| compound | system | theory | remark | energy gain on capture of a free N atom (positive if bound), Fermi level at the a-In3GaZn2O8 conduction band minimum [eV] |
|---|---|---|---|---|
| an O vacancy with added N near the interface of amorphous Al2O3 on amorphous In3GaZn2O8 | 0.6 Å into the amorphous In3GaZn2O8 from interface 2 | HSE06 | one site in one model; a lower structure may be missing; not checked against measurements | 4.90 |